CaSn2Se3 (Immm, no. 71) (+1.5% shear deformation between [001] and [010]) was studied in SG4 (remark: doubtful), where its average electronic part of the relative permittivity equals 18.39 and its zero-frequency electronic refractive index (directional average) equals 4.289.
Within PBEsol, CsTe (Pbam, no. 55) is found to have a Debye temperature from elastic constants of 124.9 K.
La2TeS (R-3m, no. 166) was studied in SevenNet-l3i5 (machine-learned potential), where its stiffness matrix element C44 equals 42.02 GPa, its Poisson's ratio (Voigt–Reuss–Hill average) equals 0.321, its isotropic aggregate V_P equals 3.861 km/s, its polycrystalline shear wave velocity equals 1.984 km/s and its Debye temperature from elastic constants equals 213.7 K.
Within PBEsol, Y2ZrZn (P4mm, no. 99) is found to have a stiffness matrix element C13 of 48.13 GPa, a stiffness matrix element C33 of 84.81 GPa, a stiffness matrix element C44 of 41.24 GPa, a Drude plasma energy ħω_p averaged over directions of 3.196 eV, an in-plane Drude plasma frequency of 3.437 eV and a bare c-axis plasma frequency ω_p,c of 2.649 eV.
Within r2SCAN+rVV10, CuGaSn2O6 (R3, no. 146) is found to have a ΔE_f of -1.62 eV/atom.
PbCd3Se3S (Cm) was studied in PBEsol, where its polycrystalline shear wave velocity equals 1.031 km/s and its Debye temperature from elastic constants equals 113.0 K.
Within PBEsol, LaY2Tl3S3TeSe2 (Cm, no. 8) is found to have a static relative permittivity of 22.7.
Sc2AsBi (P63/mmc, no. 194) (pressure: 1.5 GPa) was studied in HSE06, where its calculated bandgap equals 0.00 eV.
Within SevenNet-0 (machine-learned potential), In2AlGaSe4 (P1, no. 1) is found to have a ΔE_f of -0.60 eV/atom.
Within PBEsol, Ba3SrMg2S6 (Cm, no. 8) is found to have a static relative permittivity of 13.8.
RbAlSiO4 (I-4, no. 82) was studied in revTPSS, where its mean atomic volume equals 16.7 A^3/atom.
Within LDA, In3Ga2AsSb4 (R3m, no. 160) (-2.25% uniaxial deformation along [0001], cell otherwise fixed) is found to have a calculated bandgap of 0.00 eV.